First-principles data

| crystal | symmetry | case | theory | remark | result |
|---|---|---|---|---|---|
| RuCuNb2 | P4/mmm | - | r²SCAN+SOC | - | D(E) averaged from about 0.2 eV below to about 0.2 eV above E_F 0.744 states/eV per atom; average Fermi velocity 3.204 10⁵ m/s |
| hcp Cd | P63/mmc | - | r²SCAN | - | D(E) averaged from about 0.2 eV below to about 0.2 eV above E_F 0.205 states/eV per atom; average Fermi velocity 14.98 10⁵ m/s; free-carrier plasma energy averaged over all directions 7.958 eV; free-carrier plasma energy in the ab plane 7.849 eV; Drude plasma energy ħω_p along the c axis 8.170 eV; mean ρ_0 × λ over crystal directions 12.47 10⁻¹⁶ Ω m² |
| HfNbN | P4/nmm, tetragonal | fixed TaNbN cell | PBEsol | - | D(E) averaged from about 0.2 eV below to about 0.2 eV above E_F 0.602 states/eV per atom; free-carrier plasma energy averaged over all directions 4.511 eV; free-carrier plasma energy in the ab plane 4.874 eV; Drude plasma energy ħω_p along the c axis 3.680 eV; mean ρ_0 × λ over crystal directions 10.35 10⁻¹⁶ Ω m²; ρ_0λ within the basal plane 9.174 10⁻¹⁶ Ω m² |
| SrZn₂Sb₂ | P3̄m1, trigonal | +3% biaxial strain parallel to (0001) | PBE+D3(BJ) | doubtful | D(E) averaged from about 0.2 eV below to about 0.2 eV above E_F 0.060 states/eV per atom |
| rock salt hafnium carbide | Fm3̄m, cubic | - | r²SCAN | - | D(E) averaged from about 0.2 eV below to about 0.2 eV above E_F 0.116 states/eV per atom |
| MoNiAl₂ | Fm3̄m, cubic | - | PBEsol | - | D(E) averaged from about 0.2 eV below to about 0.2 eV above E_F 0.847 states/eV per atom; average Fermi velocity 3.800 10⁵ m/s |
| γ-titanium aluminide | P4/mmm, tetragonal | +3% biaxial (001) strain at constant perpendicular cell length | revPBE | - | D(E) averaged from about 0.2 eV below to about 0.2 eV above E_F 0.967 states/eV per atom; average Fermi velocity 3.533 10⁵ m/s; E_strained − E_unstrained 22.02 meV per atom; mean in-plane stress σ_∥ (positive = tensile) 6.485 GPa |
| Heusler TiRu₂Al | - | fixed WRu₂Al cell | LDA | - | D(E) averaged from about 0.2 eV below to about 0.2 eV above E_F 0.884 states/eV per atom; average Fermi velocity 3.382 10⁵ m/s |
| Ti₂RuAl | P4/mmm, tetragonal | fixed Ti₂RuCu cell | PBE+SOC | - | D(E) averaged from about 0.2 eV below to about 0.2 eV above E_F 0.874 states/eV per atom; average Fermi velocity 2.364 10⁵ m/s |
| CrB-type nickel monoboride | - | under an applied pressure of 9 GPa | LDA | - | D(E) averaged from about 0.2 eV below to about 0.2 eV above E_F 0.263 states/eV per atom; average Fermi velocity 5.041 10⁵ m/s |
| Al₂Sn | Fm3̄m, cubic | - | r²SCAN+D3(BJ)-ATM | doubtful | D(E) averaged from about 0.2 eV below to about 0.2 eV above E_F 0.257 states/eV per atom |
| AgCuSn | F-43m | on the lattice of AgCuAl | r²SCAN | - | D(E) averaged from about 0.2 eV below to about 0.2 eV above E_F 0.310 states/eV per atom; average Fermi velocity 13.16 10⁵ m/s; free-carrier plasma energy averaged over all directions 9.206 eV; mean ρ_0 × λ over crystal directions 7.746 10⁻¹⁶ Ω m² |